Calculated properties

## LaCr4N4 (space group I4/m)
r2SCAN meta-GGA results
elastic constant (C16): -1.7 GPa

## Ca2IrP2 (space group C2/m)
r2SCAN meta-GGA results
elastic constant (C11): 125 GPa
elastic constant (C12): 47.8 GPa
elastic constant (C13): 68.0 GPa
elastic constant (C22): 167 GPa
elastic constant (C23): 45.6 GPa
elastic constant (C33): 119 GPa

## CsO3 (space group P21/c)
r2SCAN meta-GGA results
elastic constant (C44): 8.1 GPa
elastic constant (C55): 6.0 GPa
elastic constant (C66): 6.2 GPa
elastic constant (C15): 1.9 GPa
elastic constant (C25): 2.6 GPa
elastic constant (C35): 1.6 GPa

## SrAgNiF6 (space group P21/c)
r2SCAN+U results
elastic constant (C44): 27.8 GPa
elastic constant (C55): 34.6 GPa
elastic constant (C66): 19.0 GPa
elastic constant (C15): 5.9 GPa
elastic constant (C25): -0.4 GPa
elastic constant (C35): 13.8 GPa

## Ni2Cu2Ga (space group C2/m)
r2SCAN meta-GGA results
elastic constant (C44): 81.3 GPa
elastic constant (C55): 48.2 GPa
elastic constant (C66): 98.7 GPa
elastic constant (C15): 42.0 GPa
elastic constant (C25): -7.9 GPa
elastic constant (C35): -36.6 GPa

## ZrSnTe4 (space group Cmc21)
r2SCAN+rVV10 results
elastic constant (C44): 12.9 GPa
elastic constant (C55): 19.0 GPa
elastic constant (C66): 14.9 GPa

## C10H8I3N2Sb (space group P-1)
r2SCAN+rVV10 results
elastic constant (C45): -1.8 GPa
elastic constant (C46): -1.2 GPa
elastic constant (C56): 0.3 GPa

## CrTi3Sb2(PO4)6 (space group P1)
r2SCAN+U results
elastic constant (C11): 103 GPa
elastic constant (C12): 1.7 GPa
elastic constant (C13): 28.8 GPa
elastic constant (C22): 106 GPa
elastic constant (C23): 28.8 GPa
elastic constant (C33): 116 GPa

## SrY4In5 (space group P4/mmm)
r2SCAN meta-GGA results
elastic constant (C11): 59.9 GPa
elastic constant (C12): 50.3 GPa
elastic constant (C13): 45.7 GPa
elastic constant (C33): 67.5 GPa
elastic constant (C44): 42.4 GPa
elastic constant (C66): 44.4 GPa

## sillimanite-type LiZn(SO4)F
r2SCAN meta-GGA results
elastic constant (C44): 47.0 GPa
elastic constant (C55): 32.2 GPa
elastic constant (C66): 31.6 GPa

## CaZrIr2 (space group P4/mmm)
r2SCAN meta-GGA results
elastic constant (C11): 208 GPa
elastic constant (C12): 90.8 GPa
elastic constant (C13): 93.4 GPa
elastic constant (C33): 190 GPa
elastic constant (C44): 59.3 GPa
elastic constant (C66): 65.4 GPa

## CaYPd2Si4 (space group Amm2)
r2SCAN meta-GGA results
elastic constant (C44): 40.6 GPa
elastic constant (C55): 59.6 GPa
elastic constant (C66): 51.9 GPa

## AuAlS2 (space group P63/mmc)
r2SCAN meta-GGA results
elastic constant (C11): 122 GPa
elastic constant (C12): 39.9 GPa
elastic constant (C13): 51.5 GPa
elastic constant (C33): 349 GPa
elastic constant (C44): 13.4 GPa

## Sb2O2(SO4) (space group P21212)
r2SCAN+rVV10 results
elastic constant (C11): 70.6 GPa
elastic constant (C12): 17.4 GPa
elastic constant (C13): 10.8 GPa
elastic constant (C22): 74.9 GPa
elastic constant (C23): 18.7 GPa
elastic constant (C33): 36.6 GPa

## Ga5Al2 (space group C2/c)
r2SCAN meta-GGA results
elastic constant (C11): 75.3 GPa
elastic constant (C12): 47.7 GPa
elastic constant (C13): 65.9 GPa
elastic constant (C22): 116 GPa
elastic constant (C23): 51.3 GPa
elastic constant (C33): 65.8 GPa

## CuCoGeS4 (space group Imma)
r2SCAN meta-GGA results
elastic constant (C11): 197 GPa
elastic constant (C12): 48.0 GPa
elastic constant (C13): 74.6 GPa
elastic constant (C22): 194 GPa
elastic constant (C23): 76.2 GPa
elastic constant (C33): 171 GPa

## GeWO4 (space group C2/c)
r2SCAN+U results
elastic constant (C11): 214 GPa
elastic constant (C12): 34.1 GPa
elastic constant (C13): 101 GPa
elastic constant (C22): 72.4 GPa
elastic constant (C23): 56.9 GPa
elastic constant (C33): 206 GPa

## WMnCo (space group Imma)
r2SCAN meta-GGA results
elastic constant (C44): 184 GPa
elastic constant (C55): 180 GPa
elastic constant (C66): 141 GPa

## WO2(SeO3) (space group Cc)
r2SCAN meta-GGA results
elastic constant (C46): -12.6 GPa

## Mo5Pt3 (space group Cmmm)
r2SCAN meta-GGA results
elastic constant (C44): 178 GPa
elastic constant (C55): 230 GPa
elastic constant (C66): 184 GPa

## GdPdAl (space group P-62m)
r2SCAN meta-GGA results
elastic constant (C11): 131 GPa
elastic constant (C12): 66.4 GPa
elastic constant (C13): 85.8 GPa
elastic constant (C33): 141 GPa
elastic constant (C44): 47.8 GPa

## Cs2ZrAs2 (space group Ibam)
r2SCAN+rVV10 results
remark: elastically unstable
elastic constant (C44): -0.6 GPa
elastic constant (C55): 8.6 GPa
elastic constant (C66): 3.0 GPa

## ZnV4(PO4)6 (space group P-1)
r2SCAN+U results
elastic constant (C45): -7.7 GPa
elastic constant (C46): 0.9 GPa
elastic constant (C56): -1.7 GPa

## Ti4NbC3N2 (space group R-3m)
r2SCAN meta-GGA results
elastic constant (C11): 558 GPa
elastic constant (C12): 148 GPa
elastic constant (C13): 151 GPa
elastic constant (C33): 550 GPa
elastic constant (C44): 213 GPa
elastic constant (C14): 7.7 GPa